First-principles data

- N interstitial near the SiO2/Si3N4 interface, amorphous Si3N4 side of interface 1, depth 1.3 Å, bound to 1 N and 1 Si in the +1 charge state, 1 N and 2 Si in the -1 state: HSE06 (remark: one site in one model; this method missed its lab check) effective correlation energy U (charge 0) 1.98 eV
- RhCl3(ads) → RhCl2(ads) + Cl(ads) on Rh(111) at an O precoverage of 9.9 nm⁻², slab cell with a surface area of 1.01 nm²: optB88-vdW//rev-vdW-DF2 (remark: the same calculation in rev-vdW-DF2 missed its lab check on clean surfaces' barriers; the layer rearranges into a higher form than its reference, and a lower one may exist; the search may have missed a lower arrangement of the layer) activation barrier from the adsorbed reactant 0.68 eV, reverse activation barrier from the separately adsorbed products 0.31 eV, energy of the transition state relative to the gas-phase reactant -1.80 eV
- zinc-blende GaAs in F-43m, N on As's site next to O on As's site, charge +1, Cs symmetry, local vibrational mode: the 2nd highest of 6: r2SCAN share of the mode's kinetic energy (on the defect's N) 0.94, angle of the motion from a ⟨110⟩ direction (for the defect's N) 0 degrees
- Al0.75Sc0.25N in the layered hexagonal phase constrained flat, with anion-site O at 6.25% and compensating cation vacancies at 2.08% of cation sites, in-plane lattice fixed to that of wurtzite (0001) at +3% biaxial strain, one Al35Sc12N45O3 special quasirandom structure: r2SCAN (remark: not checked against measurements) lattice constant a 3.322 Å, lattice constant c 4.339 Å
- [Sb(C2H3O2)(OH)5]− in water, octahedral, singlet, ligand bound by 1 carboxyl O; ligand, in any protonation state: acetate: ωB97M-V/SMD//B3LYP-D4 with 12 explicit outer waters total intrinsic atomic orbital charge on the outer waters -0.23 e
- 2H-WSe2, P-Mo pair (P_Se–Mo_W), 2H polytype, at the measured lattice, charge -1, Cs symmetry, local vibrational mode: the highest of 4: PBEsol harmonic wavenumber 379 cm-1
- Be-substituted rocksalt CaO (2 Be_Ca per 16-f.u. cell), one special quasirandom structure, stress-free, space group P-1: r²SCAN+rVV10 (remark: not checked against measurements) effective coordination number of Ca 5.7, largest displacement of Ca from its ideal site 0.23 Å, largest displacement of O from its ideal site 0.46 Å
- amorphous In-Zn oxide (In:Zn = 1:5), O atom (bonded to 2 In and 2 Zn; 3.57 Å from the defect) at interstitial H (charge +1; as a hydroxyl; nearest metals Zn at 2.3 Å, Zn at 2.4 Å, Zn at 2.8 Å, Zn at 2.8 Å and Zn at 2.8 Å): HSE06 on r²SCAN geometries (remark: such values missed their lab check; a learned potential made the glass) quadrupole coupling C_Q of ¹⁷O 2.01 MHz
- gas-phase protolysis Ti(N(CH3)2)4 + (CH3)2NNH2 → Ti(CH3N(CH3)NH)(N(CH3)2)3 + HN(CH3)2: transition-state theory with Eckart tunneling on ωB97M-V//ωB97X-D3(BJ) (remark: this method missed its lab check on rates) log10 of the reaction probability per collision (100 °C, high-pressure limit) -12.3, log10 of the reaction probability per collision (200 °C, high-pressure limit) -11.4, log10 of the reaction probability per collision (300 °C, high-pressure limit) -10.7, log10 of the reaction probability per collision (400 °C, high-pressure limit) -10.1
- the gas-phase dissociative electron attachment e⁻ + YH(OiPr)2 → Y(OiPr)2⁻ + H: B2GP-PLYP-D3(BJ)//ωB97X-D3(BJ) (remark: not checked against measurements) thermochemical threshold energy at 0 K 2.03 eV
- monoclinic HfO2 in P21/c, Sn on Hf's site next to W on Hf's site, charge -1, spin 1/2, about C1 symmetry, nucleus: O with 2 Hf at 2.01 to 2.09 Å and 1 Sn at 2.09 Å, 3.85 Å from the atom with the most spin: HSE06 (remark: this charge is never the stable one; may be spin-contaminated) isotropic ¹⁷O hyperfine coupling a 67.9 MHz, axial ¹⁷O hyperfine coupling b (A∥ = a + 2b) 8.90 MHz, quadrupole coupling eQVzz/h of ¹⁷O -2.63 MHz, field-gradient asymmetry η 0.53, net spin on the atom (in its Voronoi cell) -0.057 electrons, net s spin on the atom (in its PAW sphere) -0.008 electrons
- V_As–H complex near the pseudomorphic In0.5Ga0.5As/InP(001) interface, within In0.5Ga0.5As, 0.8 Å from interface no. 1: r2SCAN (remark: one site in one model; its depth differs with its charge; not checked against measurements) binding energy (positive if bound) relative to a free H atom (charge +2 before and after) 3.00 eV
- one Re atom on free-standing monolayer GaS with one S vacancy in the upper face: HSE06+rVV10 on r²SCAN+rVV10 geometries (remark: the same calculation in r2SCAN+rVV10 missed its lab check; the top is a crossing of two electronic states; the highest hop lies on one face, not in the crossing) energy relative to the free atom (at the transition state for passing through) -0.28 eV, energy relative to an adatom on the pristine sheet (at the transition state for passing through) -0.20 eV
- a-In-Zn-O (cation ratio In:Zn = 2:1), In atom (with a share of the trapped electrons; neighbours O at 2.13, 2.18, 2.20 and 2.23 Å; nearest metal In at 2.85 Å; 1.86 Å from the defect) at an O vacancy holding one H (charge -1; as H on metal; the missing O was bonded to 3 In; nearest metals In at 1.9 Å, In at 2.0 Å, In at 2.7 Å, Zn at 3.0 Å and Zn at 3.1 Å): HSE06 ΔSCF on r²SCAN geometries (remark: not checked against measurements; a learned potential made the glass; it may ionize in a larger cell; metals trap two of the electrons, and in HSE06 such forms are almost never as stable as charge +1; without the cell's charged background, about 0.2 eV higher per unit of positive charge) core-level In 3d binding-energy shift (relative to its element's mean in the defect-free film) -0.45 eV
- dicobalt hexacarbonyl tert-butylacetylene adsorbed on bare β-Si3N4(0001), coverage 0.67 per nm², intact: rev-vdW-DF2//r²SCAN+rVV10 (remark: not checked against measurements; partly dissociated, with a bond stretched by over 18%; the surface is metastable, as it has a lower form; at best metastable, as a reacted form is lower in r2SCAN+rVV10; a bond of the surface opens) adsorption energy (negative if bound) -6.78 eV
- orthorhombic antipolar Hf0.75Zr0.25O2 (space group No. 61, Pbca) containing yttrium on 12.5% of its cation sites and charge-balancing oxygen vacancies on 3.12% of its O sites, zero external stress, random alloy modelled by one Hf21Zr7Y4O62 SQS: r²SCAN+rVV10 effective coordination number of O 3.4, mean bond length of O 2.141 Å
- alpha-CaF2, Se-on-F substitution (Se_F): G0W0@r²SCAN + r²SCAN relaxation energies (remark: a charge may not be stable; the host's gap may be too narrow; not converged with the cell's size; not checked against measurements) transition level above valence band (+2/+1) 4.18 eV
- freestanding ZrO2 membrane with (-111) faces and 6 cation layers, derived from the monoclinic P21/c polymorph, with 2 H2O taken up on each face, doped with 1 Al for Zr and 1 interstitial H per 44 Å² cell, dopants in the second cation layer: r²SCAN+rVV10 (remark: not checked against measurements) mean change on doping in the bond vectors of cation layer 1 (counted from the face near the dopants) 0.11 Å, mean change on doping in the bond vectors of cation layer 2 (counted from the face near the dopants) 0.24 Å, mean change on doping in the bond vectors of cation layer 3 (counted from the face near the dopants) 0.06 Å, mean change on doping in the bond vectors of cation layer 4 (counted from the face near the dopants) 0.01 Å, mean change on doping in the bond vectors of cation layer 5 (counted from the face near the dopants) 0.00 Å, mean change on doping in the bond vectors of cation layer 6 (counted from the face near the dopants) 0.00 Å
- amorphous 5:1:6 indium-gallium-zinc oxide, O atom (bonded to 2 In and 1 Zn; 3.18 Å from the defect) at interstitial H (charge -1; as H on metal; nearest metals Zn at 1.6 Å, Zn at 1.7 Å, In at 3.1 Å, In at 3.4 Å and Zn at 3.4 Å): r2SCAN (remark: such values missed their lab check; a learned potential made the glass; usually not the lowest form at this charge; includes a lasting rearrangement of the glass) quadrupole coupling C_Q of ¹⁷O 4.33 MHz, field-gradient asymmetry η 0.63
- 4H-SiC, F-B pair (F_C–B_Si), 4H polytype, charge +1, spin 1/2, on the hexagonal site of Si and the quasi-cubic site of C, about C1 symmetry, nucleus: Si with 4 C at 1.89 to 1.92 Å, 3.11 Å from the atom with the most spin: HSE06 (remark: this charge is never the stable one; the isotropic part lacks core polarization) isotropic ²⁹Si hyperfine coupling a -103 MHz, axial ²⁹Si hyperfine coupling b (A∥ = a + 2b) -0.97 MHz
- adsorbate-free Mo (110) facet, Al atom (bonded to C and 2 Cl, and to 2 Mo of the surface) of intact adsorbed AlMeCl2, adsorbed at a surface density of 0.89 × 10¹⁴ per cm²: PBEsol ΔSCF on r²SCAN+rVV10 geometries (remark: not checked against measurements; at best metastable, as a reacted form is lower) core-level Al 2p3/2 binding-energy shift (relative to Al bonded to C and 2 Cl in gaseous AlMeCl2, after adding the adsorbate-free surface's work function) -3.48 eV
- diamond (C), substitutional Na atom (Na_C), total magnetization (μB): 2 for q = +1, 3 for q = 0, metastable minimum for q = +1: HSE06 (remark: may be a broken-symmetry spin state; such energies were too low in their lab check) vertical emission energy if radiative (electron capture at charge +1) 3.80 eV, vertical photoionization energy (electron release from charge 0) 3.92 eV, vertical emission energy if radiative (hole capture at charge 0) 1.38 eV, vertical photoionization energy (hole release from charge +1) 1.49 eV
- monolayer GaSe-type AlS on a polar monolayer of CuInP2S6, √3×√3 on 1×1 cells, rotated by 30°, the polar layer strained to fit, the polar layer's dipole away from GaSe-type AlS, which lies on its side without the Cu: optB86b-vdW (remark: not checked against measurements; this method probably binds layers somewhat too strongly) interlayer binding energy 19.57 meV/Å²
- monoclinic ZrO2 in P21/c, La on Zr's site next to Ti on Zr's site, charge 0, spin 1/2, about C1 symmetry, nucleus: Zr with 7 O at 2.02 to 2.36 Å, 2.18 Å from the atom with the most spin: r²SCAN on HSE06 geometries (remark: a lower, rearranged state exists; the isotropic part lacks core polarization; in a test radical the isotropic part was over 25% off the all-electron value) axial ⁹¹Zr hyperfine coupling b (A∥ = a + 2b) -0.57 MHz